Task: estimate the r²SCAN result for orthorhombic TaNbNi (Ima2, no. 46).
Answer: mean bond length at the Nb site for 15-fold coordination 2.986 Å